First-principles data

Compound, Symmetry, Case, Theory, Density of states within about 0.4 eV of the Fermi level [states/eV per atom]
NbReSi, P31m, "arsenic substituting for silicon (6-fold site), 1 in every 9 substituted", r2SCAN+SOC, 0.456
alpha-lanthanum dicarbide, -, "neutral lanthanum vacancy, periodic cell with 24 atoms", r2SCAN meta-GGA, 0.260